Computed values

Formula & Space group & Functional & ⟨q_Bader⟩(Ta) [e] & ⟨q_Bader⟩(Nb) [e] & ⟨q_Bader⟩(Au) [e] \\
\hline
Ta3Nb4Au & Pmmm & DFT (r2SCAN) & -0.02 & 0.38 & -1.46 \\